First-principles data

According to LDA, CuSnO2 [Pmm2] has a magnetic moment per atom of 0.00 μ_B/atom. At the rev-vdW-DF2 level, MnPtGe [P42/mmc] shows an electronic DOS in a window of about ±0.2 eV centered on the Fermi energy of 0.517 states/eV per atom, a degree of spin polarisation around EF of -12.47 % and a largest local magnetic moment (spin contribution) of 3.740 μB. According to PET-OMat-S (machine-learned potential), orthorhombic FeCoNi₂ [Pmm2] (biaxial ε∥ = +0.8%, (010) plane) has an E(ε) − E(0) of 1.058 meV atom⁻¹ and a half-trace of the in-plane stress tensor (compression negative) of 1.846 GPa. At the r²SCAN level, monoclinic CaLa₂TiO₆ [P2₁/c] (+1.5% [010] uniaxial strain) (remark: doubtful) shows a hole effective mass (harmonic mean over directions) of 2.829 m₀.